When HfTiNbSn (space group P4mm) is calculated with HLE17, the DOS within ~0.2 eV of EF is 0.766 states/eV per atom and the mean carrier speed at the Fermi energy is 3.411 10⁵ m/s.